First-principles data

With DFT-PBEsol, we obtain for In3Ga2AlP6 (P3m1) a volume of 22.8 Å³ per atom.